{"formula": "Cu(111) (bare) versus SiOCH, represented by methylated amorphous SiO₂ with 2.8 Si–CH₃ and 1.4 OH per nm²", "case": "initial uptake of Si(NCO)4 with no inhibitor, under 10 Pa of precursor", "xc": "transition-state theory on r2SCAN+rVV10 (no better than guessing on published processes)", "remark": "this method missed its lab check on sticking probabilities; first steps on ideal surfaces, not a film's selectivity; one patch of a glass that a learned potential made; the slab may have a lower form; this approach missed its lab check on selectivity; uptake on Cu(111) may be too high", "log10(R_Cu(111)/R_SiOCH) for uptake at 150 °C": 3.3, "log10(R_Cu(111)/R_SiOCH) for uptake at 250 °C": 2.6}